First-principles data

We ran HSE06+MBD-FI (on r2SCAN+U+rVV10's structures) on HgCo3Si4O11Cl2 [Cm] (scheme: MBD-FI, parts: layers) and found that its interlayer binding energy (HSE06+MBD-FI) is 7.0 meV/Å^2. When Ge2Si5H2 [Cm] (scheme: MBD-FI, parts: layers) is calculated with HSE06+MBD-FI (on r2SCAN+D4's structures), the interlayer binding energy (HSE06+MBD-FI) is 4.7 meV/Å^2. We ran HSE06+MBD-FI (on r2SCAN+rVV10's structures) on monoclinic LiSn2O3(OH)3 [Cm, no. 8] (scheme: MBD-FI, parts: layers) (remark: unreliable with an alkali metal) and found that its interlayer binding energy (HSE06+MBD-FI) is 88.7 meV/Å^2. When monoclinic ZrBi3 [P2_1/m, no. 11] (scheme: MBD-FI, parts: layers) is calculated with HSE06+MBD-FI (on r2SCAN+D4's structures, with its gain from restacking), the interlayer binding energy (HSE06+MBD-FI) is 30.8 meV/Å^2. When triclinic V2W3O14 [P1, no. 1] (scheme: MBD-FI, parts: layers) is calculated with HSE06+MBD-FI (on r2SCAN+D4's structures), the interlayer binding energy (HSE06+MBD-FI) is 27.5 meV/Å^2. When monoclinic BiScO2(OH)2 [Cm, no. 8] (scheme: MBD-FI, parts: layers) is calculated with HSE06+MBD-FI (on r2SCAN+D4's structures), the interlayer binding energy (HSE06+MBD-FI) is 55.9 meV/Å^2.